Computed values

PBE predicts that KSbN2O8 in R-3 (under biaxial strain of -3% in the (0001) plane) has an energy difference ΔE with respect to the unstrained lattice of 9.820 meV per atom and a half-trace of the in-plane stress tensor (compression negative) of -4.358 GPa.